Simulation summary

When HfBaTe₂ (R-3) is calculated with r2SCAN, the energy of formation is -1.27 eV/atom.
When Au₅BO₄ (P2/c) is calculated with r2SCAN+rVV10, the density is 12.55 g/cm³, the energy above competing phases is 76 meV/atom, the cohesive energy is 4.32 eV/atom and the states at Fermi level is 0.11 per eV per atom.
When Co3WN5 (P-3) is calculated with the learned potential PET-OMATPES, at its own relaxed structure and not DFT's, the volume in a learned potential, at its own relaxed structure is 17.87 Å³ per atom, the formation energy in a learned potential, at its own relaxed structures is 0.010 eV per atom and the energy above rivals in a learned potential, at its own relaxed structures is 154 meV per atom.
When ZnTc₄Hf₃ (Im-3m) is calculated with r2SCAN, the energy of formation is -0.27 eV/atom.